Calculated properties

We ran HSE06-D3(BJ)//r2SCAN+rVV10 on the reaction Cd* + 2 F* + 2 HNMe2(g) → Cd vacancy + Cd(NMe2)2(g) + 2 HF(g) at a top Cd atom (originally bonded to 7 F) on (111) CdF₂ surface (1.50 nm² surface cell) (remark: r2SCAN+rVV10 missed its lab check on which materials etch) and found that its overall reaction energy per atom removed is 5.44 eV.

When an extra Ir atom in amorphous Sc2O3 (Fermi level at mid-gap) is calculated with r2SCAN+rVV10 on r2SCAN geometries (remark: not checked against measurements; a learned potential made the glass), the most stable charge state is 1 e.

When the N_O defect in a-In-Ga-O (In/Ga = 1/5) (at the oxygen site bound to gallium at 1.86 and 1.89 Å and to indium at 2.08 Å before defect formation) is calculated with HISS (remark: a learned potential made the glass; not checked against measurements, and a related check on crystals missed; a single hole may be bound too weakly; one site in one model; includes a lasting rearrangement of the glass), the effective correlation energy U_eff is 1.78 eV.

When the etch step (*Ge)2(*SiF)GeF + F2(g) → (*Ge)(*SiF)GeF2 + *GeF (F2 breaking the Ge-Ge back bond) on Si0.5Ge0.5(100)-(2×1), with one F on each dimer atom (1.22 nm² cell) is calculated with rev-vdW-DF2//r2SCAN+rVV10 (remark: not checked against measurements; one random arrangement of the alloy), the binding energy of the reactant on the surface before reaction (negative if bound) is -0.19 eV.

We ran r2SCAN meta-GGA on an extra K atom in amorphous HfSiO4 (charge +1, mean over cells' lowest sites) (remark: this method missed its lab check; a learned potential made the glass) and found that its distance from K to its nearest neighbor is 2.73 angstrom.

When interstitial gold diffusion in cubic yttrium(III) oxide (path: the lowest for long-range travel, charge +1) is calculated with r2SCAN meta-GGA (remark: not checked against measurements), the diffusion energy barrier is 0.68 eV, the activation volume for migration (positive when the barrier increases with pressure) is -1.3 Å^3, the lowest slope of migration energy vs. tensile biaxial strain in the (001) plane among hop orientations is -9 meV/%, the strain derivative of the migration barrier for biaxial strain in the (001) plane (tensile positive), maximum over orientations is 42 meV/%, the lower limit over orientations of the slope of hopping barrier versus tensile strain, uniaxial loading along [110] is -23 meV/% and the highest change in migration barrier per unit tensile strain over all orientations, uniaxial stress along [110] is 41 meV/%.

When V_O near the Al₂O₃/InP(001) interface (In-terminated InP) (1.1 Å into the amorphous Al2O3 from interface 1, the upper cation-terminated (001) face of InP against Al2O3, at a site bonded to 2 Al + 1 In) is calculated with r2SCAN meta-GGA (remark: one site in one model; a lower structure may be missing; the same calculation in HSE06 missed its lab check), the Fermi level position above the InP VBM where the stable charge state changes between +2 and +1 is 0.71 eV.

When aqueous Si-O scission with HF₂⁻ as the etching species (Si(OH)₂F-OSiH₃ cluster for SiO₂) (4 additional explicit water molecules, 1 M etchant, associative mechanism) is calculated with ωB97M-V/SMD//B3LYP-D4 (remark: this method missed its lab check), the gas-phase electronic contribution to the activation free energy at 25 °C is -77.4 kJ mol⁻¹, the implicit solvation term in ΔG‡ (25 °C) is 37.0 kJ mol⁻¹, the ΔZPE term of the free-energy barrier ΔG‡ at 25 °C is 15.0 kJ mol⁻¹, the ΔH‡_thermal (25 °C, excl. ZPE) is -1.8 kJ mol⁻¹ and the −TΔ‡S (25 °C) is 56.1 kJ mol⁻¹.

When a Ga atom (bonded to 5 O; 3.66 Å from the defect) at interstitial H (charge -1; as H on metal; nearest metals In at 1.7 Å, In at 3.0 Å, Ga at 3.1 Å, Ga at 3.3 Å and Ga at 3.6 Å) in amorphous In-Ga-Zn oxide (In:Ga:Zn = 2:3:1) is calculated with r2SCAN meta-GGA (remark: not checked against measurements; a learned potential made the glass; usually not the lowest form at this charge; without the cell's charged background, about 0.2 eV higher per unit of positive charge; with the core hole its sign may differ), the Ga 1s XPS binding energy shift (initial-state approximation) referenced to the mean of all Ga sites in the defect-free film is -0.15 eV and the initial-state ΔBE(Ga 1s) vs. the same atom without the defect is -0.08 eV.

When Bi_1 on Mo(211) is calculated with GGA-PBEsol (remark: the same calculation in r2SCAN+rVV10 missed its lab check on barriers), the adatom migration barrier for hopping in the most favorable direction is 0.413 eV, the Ea for hopping along the second-fastest diffusion direction is 1.493 eV and the adatom–surface atom exchange barrier, Eex is 1.713 eV.

When an unsupported Ø 0.6 nm nanowire with [100] axial orientation, made of cubic ScAl [Pm3̄m] (5-atom Al₃Sc₂ repeat unit) is calculated with r2SCAN meta-GGA (remark: magnetic here, unlike the bulk, perhaps spuriously), the average bond length change upon relaxation from the ideal cut is -2.7 % and the maximum internuclear distance across the wire is 5.0 angstrom.

We ran DD-r2SCAN + one-dimensional multiphonon theory with HSE06 coupling on a tin dopant on an aluminum site (Sn(Al)) in alpha-aluminium oxide [R3̄c] (total magnetic moment 0 μB for q = +1 and 1 μB for q = 0) (remark: one charge is never the lowest (negative U); from an extrapolated curve; near or past the s-wave limit, so it only shows fast capture; such values missed their lab check badly, and real capture can be far faster) and found that its electron capture cross section by direct multiphonon emission at 300 K for the defect in charge state +1 is 7.6e-14 cm².

We ran binary-encounter-Bethe (BEB) theory on Hartree-Fock orbitals with an ωB97M-V threshold on gaseous AlH(NH2)2 (name: diamidohydridoaluminium) (remark: this method missed its lab check) and found that its peak electron-impact total ionization cross section (TICS) is 8.45 Å².

We ran LAK on r2SCAN geometries on an O atom (bonded to 1 In, 1 Ga and 1 Zn; 2.87 Å from the defect) at interstitial H (charge -1; as H on metal; nearest metals Zn at 1.7 Å, Ga at 1.9 Å, Zn at 2.4 Å, Ga at 2.5 Å and In at 3.4 Å) in amorphous indium gallium zinc oxide with an atomic ratio of In:Ga:Zn = 1:2:1 (remark: such values missed their lab check; a learned potential made the glass; usually not the lowest form at this charge) and found that its ¹⁷O quadrupole coupling C_Q (eQV_zz/h) is 3.73 MHz.

We ran PBEsol on HSE06 geometries on a bismuth-vacancy complex (Bi(Si)–V(Si)) in c-elemental silicon (charge -1, spin 1, about C3v symmetry, nucleus: Si with 4 Si at 2.36 Å, 3.91 Å from the atom with the most spin, mean of 3 alike) (remark: the isotropic part lacks core polarization) and found that its Fermi-contact hyperfine coupling a for silicon-29 is -9.01 MHz and its axial component b of the ²⁹Si hyperfine tensor (A∥ = a + 2b) is -1.32 MHz.

When the etch step (*O)SiF3 + H2O(g) → *OH + SiF3(OH)(g) (H2O breaking the last Si-O back bond; once the site has reacted with 2 HF) on low-cristobalite SiO₂(101) with 4.9 NH₂ per square nanometre (1.63 nm² surface cell) is calculated with HSE06-D3(BJ)//r2SCAN+rVV10 with a CCSD(T) cluster correction (remark: not checked against measurements; the surface is metastable, as it has a lower form), the initial-state adsorption energy Ead (negative for binding) is -0.45 eV, the E_rxn (non-interacting products minus non-interacting reactants) is 0.59 eV and the reaction energy before product desorption (relative to isolated reactants) is -0.22 eV.